Computed values

Task: estimate the LDA result for a neutral Te vacancy (4-fold site) in Sc3Te4 [Cmmm] (28-atom cell, Sc-rich) (remark: doubtful: it includes the strain energy of another functional's geometry).
Answer: formation energy E_f 1.6 eV

Task: estimate the PBEsol result for a V(Fe)⁰ center (site 1 of 2) in Fe₃Al₅ intermetallic [P4/mmm] (supercell of 32 atoms, under aluminum-rich conditions).
Answer: formation energy E_f 0.9 eV